[r2SCAN+D4] Mo2AsTeSe3 in P-3m1: magnetic moment = 0.0 μ_B/atom